Simulation summary

With r2SCAN+U+rVV10, we obtain for Pb2WF8 [P-1] a mean electron mass of 46.00 electron masses.

Calculations on Cs2Rb3TlF6 [C2/m] with r²SCAN yield a mean electron mass of 1.20 electron masses.

Calculations on Cs2LaPuO6 [Fm-3m] with r²SCAN yield a mean electron mass of 22.00 electron masses.

Calculations on Ag3Sc3ZrTe8 [R-3m] with r2SCAN+rVV10 yield a mean electron mass of 0.68 electron masses.

Calculations on C28H18Cl6 [P-1] with r2SCAN+rVV10 yield a mean electron mass of 4.30 electron masses.

Calculations on Li4MgGe2S7 [Cc] with r²SCAN yield a mean electron mass of 1.70 electron masses.

Calculations on Cu2(AsO4)Cl [P21/m] with r²SCAN yield a mean electron mass of 12.00 electron masses.

With r²SCAN, we obtain for Am4Zr3O12 [P-1] a mean electron mass of 9.20 electron masses.

With r²SCAN, we obtain for ZrGe2O6 [C2/c] a mean electron mass of 0.83 electron masses.

Calculations on KMnInF6 [P-31c] with r2SCAN+U yield a mean electron mass of 0.64 electron masses.

Calculations on CsNa2Cu3P2 [R-3m] with r²SCAN yield a mean electron mass of 0.20 electron masses.

With r2SCAN+rVV10, we obtain for Cs2AmCl4 [I4/mmm] a mean electron mass of 0.50 electron masses.